| Formula | Case | Method | Remark | Result |
|---|---|---|---|---|
| elementary step CCHCHCHC* + * → CHCHC* + CHC* on Al-terminated Al3Ti(110) | - | rev-vdW-DF2 | this method missed its lab check | energy barrier for the surface reaction from the adsorbed initial state 1.22 eV |
| pair of neutral Cl and Lu atoms in vacuum | lowest-energy electronic solution found, head-on encounter, energy as ECM | scalar-relativistic MP2 | not checked against measurements; less sure, as one determinant describes the pair poorly | distance of closest approach at 100 eV 1.051 Å |